Calculated properties

DFT (r2SCAN) gives MgB2O4 (magnesium metaborate) [C2/c, No. 15] a percentage change in lattice constant a for a volume change of 1% of 0.34, a relative change in lattice constant b (%) for a volume expansion of 1% of 0.45 and a percentage lattice strain Δc/c at 1% volume dilatation of 0.13.

DFT (r2SCAN) predicts that Bi2 I1 O4 Tb1 [P4/mmm, No. 123] (temp. 300 K) has a cutoff frequency for 50% of the phonon heat transport of 62 1/cm and a cutoff frequency for 90% of the phonon heat transport of 274 1/cm.

r2SCAN+U and PBEsol+U predicts that UNCl [P4/nmm] has a band center of the strongest IR absorption of 332 1/cm, an IR intensity of the most intense mode of 3127 km/mol, a sum of IR intensities of 4038 km/mol and a maximum polar-mode LO frequency ωLO of 618 1/cm.

r2SCAN+rVV10 predicts that 1T-titanium diselenide (remark: has imaginary modes; may be too low, without LO-TO splitting) has a maximum phonon frequency of 320 1/cm.

r2SCAN+U predicts that Ba4Mn2O7 [Cmce] (at 300 K) has an a-axis lattice thermal conductivity of a single 100 nm grain of 2.5 W m⁻¹ K⁻¹, a κL ∥ b (within one 100 nm grain) of 3.4 W m⁻¹ K⁻¹ and a lattice thermal conductivity along the c axis within a single 100 nm grain of 3.3 W m⁻¹ K⁻¹.

r2SCAN+U gives Cu2AlCrO4 (copper aluminum chromium oxide) [P-3m1, No. 164] (temp. 300 K) a frequency at 50% cumulative lattice thermal conductivity for 100 nm grains of 183 1/cm and a frequency at 90% cumulative lattice thermal conductivity for 100 nm grains of 366 1/cm.

r2SCAN + spin-orbit coupling gives free holes in La5YN6 (lanthanum yttrium nitride) [C2/m, No. 12] (remark: The undoped crystal's own electrons and holes change the coefficient by 10 μV/K or more up to 10¹⁸ per cm³ at 300 K, up to 10²⁰ at 600 K and up to 10²⁰ at 900 K, and the second set's often at heavier doping and lower temperature too. Those values, of which some even have their sign reversed, hang on the gap, and on giving electrons and holes the same relaxation time. r2SCAN usually makes a gap too narrow. HSE06 gives these bands a gap of 0.74 eV) a Seebeck coefficient (1e+18 cm⁻³ doping, 600 K) of -134 μV/K, a Seebeck coefficient (1e+19 cm⁻³ doping, 600 K) of 36 μV/K, a Seebeck coefficient (1e+20 cm⁻³ doping, 600 K) of 293 μV/K and a Seebeck coefficient (1e+21 cm⁻³ doping, 600 K) of 149 μV/K.

r2SCAN + spin-orbit coupling predicts that conduction electrons in Al2 Cu2 S1 Te3 [C2, No. 5] has a Seebeck coefficient (1e+18 cm⁻³ doping, 900 K) of -530 μV/K, a Seebeck coefficient (1e+19 cm⁻³ doping, 900 K) of -340 μV/K, a Seebeck coefficient (1e+20 cm⁻³ doping, 900 K) of -200 μV/K and a Seebeck coefficient (1e+21 cm⁻³ doping, 900 K) of -108 μV/K.